First-principles data

Ag1 Pt2 Sr2 (C2/c) | r2SCAN | platinum electric field gradient (Vzz) -29.7 ×10²¹ V/m² | Pt quadrupolar asymmetry parameter ηQ 1
B2 Co8 La1 Y1 (P6/mmm) | r2SCAN | electronic density of states at the Fermi level N(EF) 0.50 per eV per atom
Hf2 Ir1 Ru1 (P4/mmm), 193Ir Mössbauer spectrum | r2SCAN | Ir quadrupole splitting -1.17 mm/s | iridium electric field gradient (Vzz) -7.56 ×10²¹ V/m² | Ir quadrupolar asymmetry parameter ηQ 0.00
alpha-quartz GeO2 (P3121), P on Ge's site next to interstitial H | HSE06 (remark: the host may rearrange around P_Ge–H_i(0)) | metastable (+1/0) donor level above the valence band 3.54 eV | metastable donor ionization energy (+1/0) 2.01 eV